First-principles data

Calculations on monoclinic PrNdPm2N4 (P2/m, no. 10) with DFT (r2SCAN) (remark: 4f levels left out) yield a calculated minimum direct energy gap of 0.13 eV. With DFT (r2SCAN), we obtain for tetragonal SrRh4Zn8 (I4/mmm, no. 139) an absorption cross section per particle volume (C_abs/V) for a small sphere immersed in water, 400 to 700 nm of 22 μm²/μm³ and an absorption cross section per particle volume (C_abs/V) for a small sphere immersed in water, 700 to 1350 nm of 5.6 μm²/μm³. With r²SCAN+U, we obtain for orthorhombic CaNiSnO(PO4)2 (Pnma, no. 62) a 11 component of the elastic stiffness tensor in Voigt notation of 194 GPa, a 12 component of the elastic stiffness tensor in Voigt notation of 75.8 GPa, a 13 component of the elastic stiffness tensor in Voigt notation of 58.3 GPa, a 22 component of the elastic stiffness tensor in Voigt notation of 221 GPa, a 23 component of the elastic stiffness tensor in Voigt notation of 39.4 GPa and a 33 component of the elastic stiffness tensor in Voigt notation of 67.1 GPa. Calculations on monoclinic Am5As2O10Cl (C2/m, no. 12) with hybrid DFT (HSE06) yield a calculated minimum direct energy gap of 2.71 eV. Calculations on tetragonal Sc2Ir4GaAl (P4/mmm, no. 123) with DFT (r2SCAN) yield a dip position in the reflection spectrum of 440 nm and a dip reflectance of 32 %. With hybrid DFT (HSE06), we obtain for monoclinic Na2Cu(NO3)4 (P21/c, no. 14) a calculated minimum direct energy gap of 4.49 eV. With r²SCAN+rVV10, we obtain for rhombohedral Ca2NiCu (R3m, no. 160) an intensity reflection coefficient at 450 nm of 52 %, an intensity reflection coefficient at 550 nm of 49 %, an intensity reflection coefficient at 633 nm of 51 % and an intensity reflection coefficient at 650 nm of 53 %. Calculations on monoclinic Ba6Si2I3Br (C2/m, no. 12) with r²SCAN+rVV10 yield a V/N of 42.1 Å³/atom. With DFT (r2SCAN), we obtain for tetragonal MnIr4 (I4/m, no. 87) a per-atom electron population of the occupied Mn(3d) states of 5.6, an occupied Mn 3d band centre relative to E_F of -3.01 eV, a per-atom electron population of the occupied Ir(5d) states of 7.9 and an occupied Ir 5d band centre relative to E_F of -3.74 eV. Calculations on LaRh6Ge3As (P-6m2) with DFT (r2SCAN) yield an orbital-resolved DOS at E_F for As 4p (eV⁻¹ per As atom) of 0.15. Calculations on tetragonal Y2RuAl (P4/mmm, no. 123) with DFT (r2SCAN) yield a heat of formation of -0.42 eV/atom. With r²SCAN+U, we obtain for triclinic SrMgFe(PO4)2 (P-1, no. 2) a heat of formation of -2.78 eV/atom.